Within PBE, Li6CS (#187) ((0001) plane strained biaxially by +1.5%) is found to have a mean density of states in a window of roughly ±0.2 eV centred on E_F of 0.100 states/eV per atom, a strain energy per atom of 1.726 meV atom⁻¹ and an average in-plane normal stress (+ tensile, − compressive) of 1.626 GPa.